compound	space group	theory	remark	bulk modulus K [GPa]
magnesium tin selenide Mg₄SnSe₅	Immm	DFT-PBEsol	-	62
scandium hafnium cadmium carbide Sc₂HfCdC	P4/mmm	DFT-PBEsol	-	117
calcium palladium aluminum silicide CaPdAlSi₂	I4̄m2	DFT-PBEsol	-	102
Zn₇SeTe₆	R3m	Stillinger-Weber (force field)	-	57
BiFeB2O6	R-3	PET-OMat-S (machine-learned potential)	not the ground state	142
cesium sodium aluminum bromide Cs₂NaAlBr₆	Fm3̄m	DFT-HSE06	-	17
Zn₃BeSeTe₃	Pmm2	PET-OMat-S (machine-learned potential)	-	48
Ti3AuRh2	P4/mmm	DFT-PBEsol	-	187